Simulation summary

* Mg3Cu2Zn2P4 (P-3m1), (10-11) surface, ending in Mg over Cu, P and P: DFT (r2SCAN) work function 3.30 eV
* AuV2S4 (Imm2), (010) surface, ending in 2 S over 2 V: DFT (r2SCAN) work function 5.97 eV
* (001) SrSn surface (Cmcm, no. 63), outermost layer a half-occupied layer of SrSn, subsurface SrSn: DFT (r2SCAN) work function 3.33 eV
* (001) Y2AlGe3 surface (Pnma, no. 62), outermost layer Ge, subsurface Ge and Y: DFT (r2SCAN) work function 4.02 eV
* (110) Ta3Si2 surface (P4/mbm, no. 127), outermost layer Si, subsurface Ta: DFT (r2SCAN) work function 4.75 eV
* (001) ErCoGa5 surface (P4/mmm, no. 123), outermost layer 2 Ga, subsurface Co: DFT (r2SCAN) work function 4.20 eV
* (100) Sc2Te surface (Pnma, no. 62), outermost layer Te, subsurface Sc: DFT (r2SCAN) work function 3.74 eV
* (111) YCu4Au surface (F-43m, no. 216), outermost layer Au, subsurface Cu: DFT (r2SCAN) work function 4.51 eV
* (100) MgCo2Si surface (P4/mmm, no. 123), outermost layer MgSi, subsurface 2 Co: DFT (r2SCAN) work function 3.41 eV
* ZrCo3B2 (R-3m), (10-11) surface, ending in 2 B over Zr: DFT (r2SCAN) work function 4.64 eV
* (10-11) Co7Ge4 surface (P-6m2, no. 187), outermost layer Co, subsurface Ge and 2 Co: DFT (r2SCAN) work function 4.62 eV
* (111) AlCr5Se8 surface (F-43m, no. 216), outermost layer Cr, subsurface Al: DFT (r2SCAN) work function 3.69 eV
* (011) CaPd3P surface (Aea2, no. 41), outermost layer a half-occupied layer of Pd, subsurface Pd and PdP: DFT (r2SCAN) work function 4.24 eV
* (100) Ti3InN surface (Cmmm, no. 65), outermost layer Ti, subsurface N: DFT (r2SCAN) work function 3.81 eV
* (001) ScRh2Ge surface (I4/mmm, no. 139), outermost layer ScGe, subsurface 2 Rh: DFT (r2SCAN) work function 3.21 eV
* (10-11) Ba3V2O3S4 surface (P63, no. 173), outermost layer BaS, subsurface S: DFT (r2SCAN) work function 3.61 eV